First-principles data

According to PET-MAD-S 1.6 (machine-learned potential), Ba3TiSn2O9 in P-3m1, No. 164 has a shear modulus (Hill average) of 107.3 GPa, a Young's modulus (Hill average) of 263.0 GPa, an elastic constant C11 of 304.4 GPa, an elastic constant C12 of 88.70 GPa, an elastic constant C13 of 86.30 GPa and an elastic constant C33 of 306.4 GPa.
According to DFT (PBEsol), titanium orthosilicate (TiSiO4) in Cmmm, No. 65 (at p = 20 GPa) (remark: without LO-TO splitting) has a highest zone-center phonon of 934 cm-1.
At the PET-OMAD-S (machine-learned potential) level, TlPS2TeSe in P1, No. 1 shows a shear modulus (Hill average) of 13.40 GPa, a Young's modulus (Hill average) of 32.61 GPa, a Poisson's ratio (Hill average) of 0.217, a longitudinal speed of sound in a polycrystal of 2.712 km/s, a transverse speed of sound in a polycrystal of 1.630 km/s and an elastic Debye temperature of 177.2 K.
At the DFT (PBEsol) level, GaAg3 in P-6m2, No. 187 (in the unit cell of AuAg3) shows a resistivity at 300 K of 5.8 μΩ cm.
According to DFT (PBEsol), BaCu3 in R-3m, No. 166 (in the unit cell of BaPt3) (remark: doubtful) has a mean Fermi velocity of 5.482 10⁵ m/s.
According to DFT (r2SCAN), Sn2TaNbO7 in Cm, No. 8 (+1% uniaxial deformation along [001]) has a static dielectric constant of 31.8.
According to DFT (r2SCAN), PbZn4S4Te in R3m, No. 160 has a density of 5.060 g/cm³, a mean distance to the nearest neighbour of 2.418 Å, a lattice constant a of 3.951 Å, a lattice constant c of 52.75 Å and a mean distance from the Pb site to its 4 nearest neighbours of 2.848 Å.
At the DFT (PBEsol) level, CrFeCoSi in F-43m, No. 216 shows a lowest optical phonon at the zone centre (negative if imaginary) of 239.4 cm⁻¹.
At the MACE-MPA-0 (machine-learned potential) level, Pd2Ga3 in P-3m1, No. 164 (in the unit cell of Pd2Al3) (remark: without LO-TO splitting) shows a highest zone-center phonon of 223 cm-1.
At the rVV10 level, BaGe2P2 in C2/m, No. 12 (remark: doubtful: differences from other cells or methods may come from unequal k-meshes, smearings or other settings) shows a highest zone-centre vibration of the computed cell of 286.4 cm⁻¹.
At the r2SCAN+rVV10 level, ThTeF2 in Pmmn (-2.4% uniaxial strain along [001]) shows a computed smallest direct gap of 1.706 eV.
At the DFT (r2SCAN) level, In2Ga2PSb3 in Cm, No. 8 (remark: doubtful: the gap is so narrow that the bands may be inverted) shows a hole mass (harmonic mean over directions) of 0.056 m_e.